* orthorhombic O₆PbSr₂Zr (Pmm2): DFT (PBE) mean electron effective mass 0.28 electron masses